Calculated properties

Crystal; Symmetry; System; Theory; Remark; Result
isolated Ge adatom on fully H-terminated diamond(111), one H per top C atom; -; -; rev-vdW-DF2; "the same calculation in r2SCAN+rVV10 missed its lab check on barriers; the search for paths was incomplete"; lowest hopping diffusion barrier 0.045 eV
tetragonal SrTiO3; -; Mo substitutional on Ti, charge 0, spin 1, about C4h symmetry, nucleus: Ti with 6 O at 1.88 to 1.99 Å, 3.9 Å from the atom with the most spin, mean of 2 alike; PBEsol on HSE06 geometries; "hardly checked against measurements for such a metal; much of the isotropic part may be the PAW potential's error; some of the distortion may be the host's own; the orbital term is left out, and may be large"; isotropic hyperfine parameter a for ⁴⁷Ti 2.57 MHz
Al–acac bond scission in Al(acac)I2* yielding AlI2* + acac* on Al-terminated NiAl(100); -; acac: acetylacetonate; harmonic transition-state theory on rev-vdW-DF2; "this method missed its lab check on barriers; an adsorbate has partly split; a lower path, on which other bonds change too, may exist; only an estimate, as no saddle converged"; log10(k_rev/s⁻¹) at 300 °C, per site at unit coverages 7.1
a-HfO2 with OH coverage of 6.7 nm⁻²; -; "surface Hf atom (bonded to 6 O, and to Cl of the adsorbate; 3.1 Å below the adsorbate-free surface's top heavy atom) beside the adsorbed product of the step O-H* + ZrCl4 → O-ZrCl3* + HCl, coverage 0.84 per nm²"; PBEsol ΔSCF on r2SCAN+rVV10 geometries; "its lab check passed, but had no case like this; one small patch, and a learned potential made the glass; its calibration, in a metal, may not carry over; the product may have lower forms; less sure for a transition metal in a compound"; binding energy Eb of the hafnium 4f7/2 level with respect to the vacuum level of the surface without adsorbates (calibrated to one measured line) 20.66 eV
Bi_3 cluster on H-terminated 4H-SiC(0001) (one H per top-layer Si atom); -; lowest form found, unreacted with the surface; rev-vdW-DF2; "the same calculation in r2SCAN+rVV10 missed its lab check; rests on an intact structure that is metastable against reacting with the surface"; "Eb = [n E_adatom/slab − E_cluster/slab − (n − 1) E_slab]/n 1.70 eV; detachment energy of one atom to an isolated adatom 2.24 eV"
zinc blende ZnS; -; missing S atom, net spin 0 μB at charge 0 and 1 μB at charge -1; DFT-r2SCAN; -; "generalized coordinate change ΔQ, charge states 0/-1 5.93 amu^½ Å; maximum atomic displacement between charge states 0 and -1 0.32 Å"
anatase TiO2; -; interstitial Br, in the lowest form on its migration path; DFT-r2SCAN; not checked against measurements; "minimum eigenvalue of the elastic dipole tensor P(q = +1), electron chemical potential at the VBM (positive for a defect that expands the host) 13.9 eV; intermediate principal component of the defect elastic dipole in charge state +1, Fermi energy at the valence-band maximum, positive for a defect that expands the host 17.0 eV; highest principal component of the elastic dipole tensor, P_max (charge state +1, Fermi level at the valence band maximum, positive for expansion of the host) 17.6 eV"
amorphous indium gallium zinc oxide with an atomic ratio of In:Ga:Zn = 5:1:6; -; "H atom (neighbours Zn at 1.66 Å (which has 3 O), Zn at 1.74 Å (3 O); nearest O at 2.64 and 2.93 Å) at an O vacancy holding two H (charge +2; as one H on metal and a hydroxyl; the missing O was bonded to 1 In and 2 Zn; nearest metals Zn at 1.9 Å, Zn at 2.0 Å, In at 2.2 Å, Zn at 2.7 Å and Zn at 3.1 Å)"; DFT-r2SCAN; "such values missed their lab check, which had only other elements; a learned potential made the glass"; "²H C_Q 0.067 MHz; η (EFG) 0.31"
amorphous Hf2Si2O5N2; -; reaction Si-N + HBr → Si-Br + H-N of one molecule with one Si-N bond, lowest found in a search over such bonds; r2SCAN+rVV10; "barely checked against measurements; a learned potential made the glass; probably about 0.2 eV too low, to judge by coupled cluster on molecules; the search is unsure in glasses with a metal; the molecule may have easier ways to react; the attacked bond doesn't fully break; a higher saddle may lie on the way"; reaction barrier measured from the free molecule and the empty glass 1.78 eV
interstitial H in a non-crystalline In-Al-Zn mixed oxide (In:Al:Zn = 3:1:2 by moles of metal); -; mean over samples; HSE06 + transition-state theory with r2SCAN prefactors; "a learned potential made the glass; the activation energy is too high, to judge by measurements on In-Ga-Zn oxides"; "log₁₀ D_eff (cm² s⁻¹) at 100 °C, accounting for trapping in charge state -1, with the Fermi level at the conduction-band minimum -18.5; log₁₀ D_eff (cm² s⁻¹) at 200 °C, accounting for trapping in charge state -1, with the Fermi level at the conduction-band minimum -14.9; log₁₀ D_eff (cm² s⁻¹) at 300 °C, accounting for trapping in charge state -1, with the Fermi level at the conduction-band minimum -12.6; log₁₀ D_eff (cm² s⁻¹) at 400 °C, accounting for trapping in charge state -1, with the Fermi level at the conduction-band minimum -10.9"
bare monoclinic ZrO2(-111); -; "etch step *OH + *OH → *O + H2O(g) (H2O forming from OH and a neighbouring OH; once the site has reacted with 2 HCl), 1.33 nm² cell"; r2SCAN+rVV10; "not checked against measurements; a better way to the gas may need less; the initial surface may have a lower form"; largest cumulative energy rise from any state to a later one on the reaction and desorption pathway 2.86 eV
ligand redistribution SnH2(CH3)2(g) + BH3(g) → SnH3(CH3)(g) + BH2CH3(g); -; -; r2SCAN-D4//ωB97X-D3(BJ); not checked against measurements; molar reaction enthalpy ΔrH at T = 298 K -37.5 kJ/mol
[Ga(C4H13N3)(H2O)3]³⁺ in aqueous solution; -; "octahedral, singlet, ligand bound by 3 amine N; ligand, in any protonation state: diethylenetriamine"; ωB97M-V/SMD//B3LYP-D4 with no outer waters; -; "Ga charge in Knizia's intrinsic atomic orbital scheme 1.28 e; intrinsic atomic orbital charge on the diethylenetriamine ligand 0.99 e; mean q_IAO per H₂O ligand 0.24 e; intrinsic atomic orbital (IAO) charge of the most positive hydrogen 0.454 e"
zircon (ZrSiO4); -; F-vacancy pair (F_O–v_Si), charge -3, atom: F with 2 Zr at 2.04 to 2.23 Å and 2 O at 2.41 to 2.59 Å, part of the defect; PBEsol ΔSCF on r2SCAN geometries; such values missed their lab check, which had only other elements; F 1s core-level shift with respect to F_O in the +1 charge state -4.19 eV
Si_C near the nitrided SiO2/4H-SiC(11-20) interface; -; 3.8 Å into the 4H-SiC from interface 2, at a site bonded to 4 Si, Fermi level at the VBM of 4H-SiC, against Si and graphite; DFT-HSE06; "one site in one model; not checked against measurements"; "E_form(q = +2) 3.84 eV; E_form(q = +1) 3.80 eV; E_form(q = 0) 4.25 eV"
cubic Mo; Im-3m; antimony as a solute on the (110) face, unreconstructed, with the step along [1-11], on the vicinal (5 4 -1) surface with terraces 11.5 Å wide, one Sb per 8.1 Å of step; DFT-PBEsol; the same calculation in r2SCAN+rVV10 missed its lab check; "step binding energy (most stable step site vs. most stable terrace site, positive if the step is favored) 0.49 eV; shift in step-edge energy per unit length for terrace-to-step transfer of antimony -60 meV/Å; log10 of the step-to-terrace site occupancy ratio (most stable site of each, dilute Boltzmann estimate at 25 °C) 8.2; log10 of the step-to-terrace site occupancy ratio (most stable site of each, dilute Boltzmann estimate at 200 °C) 5.2; log10 of the step-to-terrace site occupancy ratio (most stable site of each, dilute Boltzmann estimate at 400 °C) 3.6"
single hafnium adatom at a close-packed step of Ir(100); -; -; transition-state theory on PBEsol with r2SCAN+rVV10's prefactor; the same calculation in r2SCAN+rVV10 missed its lab check on barriers; "on-terrace surface-diffusion hopping rate per path at 25 °C 6.2e-09 s⁻¹; on-terrace surface-diffusion hopping rate per path at 100 °C 8.3e-05 s⁻¹; on-terrace surface-diffusion hopping rate per path at 250 °C 4.2 s⁻¹; on-terrace surface-diffusion hopping rate per path at 400 °C 1700 s⁻¹"
splitting of surface-bound WCl6 into adsorbed WCl5 and one chlorine adatom on the silicon-terminated (112) face of tetragonal WSi2 precovered with 7.2 hydrogen atoms per square nanometer; -; 1.24 nm² cell; optB88-vdW//rev-vdW-DF2; "the same calculation in rev-vdW-DF2 missed its lab check on clean surfaces' barriers; the layer rearranges into a higher form than its reference, and a lower one may exist; a ligand has nearly left the adsorbed molecule; no saddle, and the path may rise further"; energy of the highest point on the proposed path relative to the adsorbed reactant 0.21 eV
α-quartz GeO2; P3_121; missing O atom, net spin 1 μB at charge +1 and 0 μB at charge 0, in a metastable form at charge +1; DD-r2SCAN + one-dimensional multiphonon theory with HSE06 coupling; "one charge is never the lowest (negative U); such values missed their lab check badly, and real capture can be far faster"; direct non-radiative multiphonon capture cross-section for holes at 300 K, defect initially in charge state 0 7e-18 cm²
the gas-phase ligand exchange TiH2F2 + SiH4 → TiH3F + SiH3F; -; -; ωB97X-D3(BJ); -; "R_Ti–F (reacting bond in reactant 1) 1.74 Å; Mayer bond order of the reacting Ti-F bond in the first reactant 0.98; Hirshfeld charge q_Ti in reactant 1 0.68 e; internuclear distance of the reacting Si–H bond in the second reactant 1.48 Å; BO_Mayer(Si–H) of the reacting bond in reactant 2 0.96; q(Si) (Hirshfeld, second reactant) 0.29 e"
gas-phase protolysis Sc(N(CH3)2)3 + HCOOH → Sc(N(CH3)2)2(HCOO) + HN(CH3)2; -; -; ωB97M-V//ωB97X-D3(BJ); this method missed its lab check on transition metals' reaction enthalpies; "molar reaction enthalpy ΔrH at T = 298 K -163.0 kJ/mol; free enthalpy of reaction ΔrG at 100 °C and 1 bar -163.5 kJ/mol; free enthalpy of reaction ΔrG at 200 °C and 1 bar -163.8 kJ/mol; free enthalpy of reaction ΔrG at 300 °C and 1 bar -164.2 kJ/mol; free enthalpy of reaction ΔrG at 400 °C and 1 bar -164.6 kJ/mol"
cleavage of the Si–Si bond in the Si cluster model Si(SiH3)F2-SiH3 by aqueous OH⁻; -; 2 further explicit waters, etchant at 1 mol/L, associative path; ωB97M-V/C-PCM//B3LYP-D4; this method missed its lab check; "Gibbs free energy of association of the separated reactants into the reactant complex at 25 °C 40.5 kJ/mol; relative Gibbs energy of intermediate 1 (adduct, 25 °C, separated reactants = 0) -77.8 kJ/mol; Gibbs free energy ΔG at 25 °C of the second transition state, in which the Si–Si bond breaks, referenced to infinitely separated reactants -38.5 kJ/mol; free energy of intermediate 2, with the bond cleaved and a new group on the centre, relative to the isolated reactants at 25 °C -50.2 kJ/mol; Gibbs free energy of TS3 (H transfer) relative to the separated reactants at 25 °C -45.0 kJ/mol; Gibbs energy ΔG of the post-reactive complex relative to the reactants at infinite separation (25 °C) -191.9 kJ/mol"
Ga2O3 with an amorphous structure; -; "O atom (neighbours Ga at 1.88 Å (which has 4 O), Ga at 1.90 Å (4 O), Ga at 1.94 Å (4 O); 2.56 Å from the defect) at an O vacancy (charge 0; the missing O was bonded to 3 Ga; nearest metals Ga at 1.4 Å, Ga at 1.8 Å, Ga at 2.2 Å, Ga at 2.8 Å and Ga at 3.0 Å), 1 eV broadening, energy scale calibrated to ZnO's measured peak"; r2SCAN with half a core hole; "not checked against measurements; a learned potential made the glass"; "X-ray absorption cross-section σ at O K-edge peak 1 of 3 1.39 Mb; σ_abs at O K-edge peak 2 of 3 0.97 Mb; O K-edge absorption cross section at the 3rd of 3 peaks 0.66 Mb"
indium zinc oxide (amorphous, 2 In per 1 Zn); -; "O atom (bonded to 2 In and 2 Zn; to 1 In and 2 Zn without the defect; 3.04 Å from the defect) at interstitial H (charge -1; as a hydroxyl; nearest metals Zn at 2.5 Å, In at 2.6 Å, In at 2.6 Å, Zn at 2.7 Å and In at 2.9 Å)"; LAK on r2SCAN geometries; "such values missed their lab check; a learned potential made the glass; it may ionize in a larger cell; metals trap two of the electrons, and in HSE06 such forms are almost never as stable as charge +1; includes a lasting rearrangement of the glass"; nuclear quadrupole coupling constant C_Q of ¹⁷O 1.77 MHz
MnCl2 (10-14); -; reaction Mn* + CH3CN(g) → Mn(CH3CN)* at a top Mn atom (originally bonded to 5 Cl), 1.58 nm² cell; ωB97M-V//r2SCAN+rVV10; not checked against measurements; reaction energy for uptake of the ligand -0.86 eV
amorphous indium gallium zinc oxide with an atomic ratio of In:Ga:Zn = 5:1:3; -; "O atom (bonded to 1 In, 1 Ga and 2 Zn; 3.17 Å from the defect) at an O vacancy holding one H (charge -1; as H on metal; the missing O was bonded to 2 In and 2 Zn; nearest metals Zn at 1.7 Å, Zn at 2.0 Å, In at 2.3 Å, In at 2.4 Å and Ga at 3.5 Å)"; DFT-r2SCAN; "such values missed their lab check; a learned potential made the glass; it may ionize in a larger cell; metals trap two of the electrons, and in HSE06 such forms are almost never as stable as charge +1"; "nuclear quadrupole coupling constant C_Q of ¹⁷O -2.29 MHz; η (EFG) 0.89"
decomposition of Al(CH3)F* to Al(CH3)* + F* on Al/Rh-terminated RhAl(110) preloaded with 6.9 Al(CH3)/nm²; -; 1.01 nm² cell; optB88-vdW//rev-vdW-DF2; "the same calculation in rev-vdW-DF2 missed its lab check on clean surfaces' barriers; the layer rearranges into a higher form than its reference, and a lower one may exist; an adsorbed state may be short-lived; the saddle has no imaginary mode on a rigid slab; the surface itself rearranges"; activation barrier relative to the adsorbed reactant 1.43 eV
bare GaAs(110); -; "surface As atom (bonded to 3 Ga, and to Sn of the adsorbate; 0.4 Å below the adsorbate-free surface's top heavy atom) beside intact adsorbed Sn(NMe2)4, coverage 0.74 per nm²"; r2SCAN ΔSCF on r2SCAN+rVV10 geometries; "its lab check passed, but had no case like this; partly dissociated, with a bond stretched by over 18%"; "As 3d5/2 chemical shift referenced to the substrate's own As 3d5/2 line -0.07 eV; initial-state term of ΔEB(As 3d5/2) relative to the substrate line -0.14 eV; As 3d5/2 final-state shift vs. the substrate line 0.07 eV"
fluorinated wurtzite ZnO(10-10) (F coverage 11.9 nm⁻²); -; "Cl atom (in Cl3Si; bonded to Si; one of 3 alike) of reacted SiCl4 (split into Cl3Si (on O) and Cl (on Zn)), coverage 0.75 per nm²"; PBEsol ΔSCF on r2SCAN+rVV10 geometries; "not checked against measurements; the surface is metastable, as it has a lower form; other products may be lower"; Cl 2p3/2 XPS chemical shift referenced to the Cl atom bonded to Si in the free SiCl4 molecule -0.15 eV
α-quartz SiO2; P3221; Mg on Si's site next to interstitial Na, charge 0, spin 1/2, about C1 symmetry, nucleus: Si with 4 O at 1.60 to 1.64 Å, 1.64 Å from the atom with the most spin; DFT-HSE06; the isotropic part lacks core polarization; "²⁹Si principal hyperfine coupling constant (smallest in magnitude) 16.6 MHz; ²⁹Si principal hyperfine coupling constant (intermediate in magnitude) 20.8 MHz; largest-magnitude principal component of A(²⁹Si) 20.9 MHz"
CH3CH2C* dissociating to CH3CHC* + H* on Al/Cu-terminated θ-CuAl2(101); -; -; optB88-vdW//rev-vdW-DF2; not checked against measurements; reaction energy E_rxn, non-interacting separate adsorbates -0.01 eV
aqueous oxidation of the Si-P bond of SiH2(OH)-PH2 (a cluster model of phosphorus-doped silicon) by H2O2 with HF; -; 3 further explicit waters, etchant at 1 mol/L, its parts already together, an alternative to the lowest path found, multistep oxidation; r2SCAN-D4/SMD//B3LYP-D4; this method missed its lab check; Δ‡G at 25 °C (greatest increase from the reactants or any preceding local minimum) 60.9 kJ/mol